Simulation summary

Formula; Space group; System; Theory; Remark; Result
m-ZrO2; -; substitutional Cu on the Zr site, charge -2, spin 1/2, about C1 symmetry, nucleus: Zr with 7 O at 1.99 to 2.29 Å, 3.75 Å from the atom with the most spin; DD-PBE0 on HSE06 geometries; not checked against measurements; quadrupole coupling eQVzz/h of ⁹¹Zr -31.4 MHz
baddeleyite-type HfO2; -; substitutional Hg on the Hf site, net spin 1 μB at charge +1 and 0 μB at charge 0; HISS; this method missed its lab check; "transition level above valence band (+1/0) 1.47 eV; transition level below conduction band (+1/0) 5.10 eV"
8-formula-unit perovskite BaTiO3 cell containing 1 Al and 1 Ta in place of Ti atoms; -; lowest arrangement found, stress-free, space group Cm, pseudocubic axes a ≤ b ≤ c; PBEsol on r2SCAN+rVV10 geometries; not checked against measurements; "mean Born effective charge of Ta along a 7.95 e; mean Born effective charge of Ta along b 7.95 e; mean Born effective charge of Ta along c 6.24 e; mean Born effective charge of Al along a 4.18 e; mean Born effective charge of Al along b 4.18 e; mean Born effective charge of Al along c 3.99 e"
tetragonal (P42/nmc) ZrO2 with Bi on 6.25% of the cation sites and compensating vacancies on 1.56% of the O sites; -; stress-free, one quasi-random Zr30Bi2O63 cell; r2SCAN+rVV10; this method missed its lab check; "mean static permittivity (at fixed strain) 46.8; lowest principal static permittivity (at fixed strain) 20.9; middle principal static permittivity (at fixed strain) 54.3; highest principal static permittivity (at fixed strain) 65.3"
ScAu2; I4/mmm; -; r2SCAN + Boltzmann transport with electron-phonon scattering; this method missed its lab check; "phonon-limited resistivity at 295 K (along a) 9.44 μΩ cm; phonon-limited resistivity at 295 K (along c) 11.1 μΩ cm; phonon-limited resistivity at 295 K (from the conductivity's mean over directions) 9.93 μΩ cm; electron mean free path at 295 K, as ρλ over the phonon-limited resistivity 16.3 nm"
β-Ga2O3; C2/m; substitutional N on the O site, on the O site with 3 Ga neighbours at a mean 1.87 Å, net spin 0 μB at charge +1 and 1 μB at charge 0; r²SCAN; "a lower electronic state was found; such values missed their lab check"; "relaxation energy (charge +1, from the geometry of charge 0) 1.44 eV; Huang Rhys factor (charge +1, from the geometry of charge 0) 20; effective phonon energy (charge +1, along the +1/0 configuration coordinate) 71 meV; effective phonon energy (charge 0, along the +1/0 configuration coordinate) 33 meV"
aqueous Si–O bond cleavage in the low-k SiCOH model cluster Si(OSiH3)2(CH3)–OSiH3 by H2O with the assistance of ethylenediamine; -; 3 further explicit waters, etchant at 1 mol/L, associative path; B3LYP-D4/C-PCM; this method missed its lab check; Gibbs energy rise at 25 °C (between the two points that set ωB97M-V's barrier) 71.9 kJ/mol
the gas-phase reaction SiH3(OEt) → SiH2 + EtOH; -; -; ωB97M(2)//PBE0-D3(BJ); not checked against measurements; reaction enthalpy at 298 K 315.6 kJ/mol
neutral Si atom interacting with a neutral Xe atom in vacuum; -; lowest electronic state found, spin-unrestricted; scalar-relativistic r2SCAN; -; "net number of unpaired spins (0.6 Å apart) 2; net number of unpaired spins (0.7 Å apart) 2; net number of unpaired spins (0.8 Å apart) 2; net number of unpaired spins (0.9 Å apart) 2; net number of unpaired spins (1 Å apart) 2; net number of unpaired spins (1.1 Å apart) 2"
amorphous In-Ga-Zn oxide (In:Ga:Zn = 1:2:1); -; "O atom (bonded to 1 In and 2 Ga; 3.56 Å from the defect) at an O vacancy (charge 0; the missing O was bonded to 1 In and 2 Ga; nearest metals In at 1.6 Å, Ga at 1.7 Å, Ga at 2.9 Å, In at 3.1 Å and Zn at 3.4 Å)"; HSE06 on r2SCAN geometries; "such values missed their lab check; a learned potential made the glass; includes a lasting rearrangement of the glass"; quadrupole coupling C_Q of ¹⁷O 5.18 MHz
(Zn, Si)-codoped w-AlN with Zn on 12.5% and Si on 12.5% of cation sites; -; stress-free, one quasi-random Al36Zn6Si6N48 cell, uniform polarization reversal through the layered hexagonal structure; r2SCAN+rVV10; -; "mean travel of the anions relative to the cations 1.198 Å; effective charge of an anion over its travel -2.97 e"
F-terminated m-ZrO2(-111) (18.0 F nm⁻²); -; reaction Zr* + 4 F* + 2 H(Me2amd)(g) → Zr vacancy + ZrF2(Me2amd)2(g) + 2 HF(g) (Me2amd = N,N'-dimethylacetamidinate) at a top Zr atom (originally bonded to already come out onto the surface, 6.4 Å from its site, and has 6 F), in a rebuilt form of the surface, 1.33 nm² cell; r2SCAN+rVV10; "this method missed its lab check on which materials etch; the surface has many rebuilt forms, and lower ones may exist; the surface is metastable, as it has a lower form"; overall reaction energy per atom removed 3.36 eV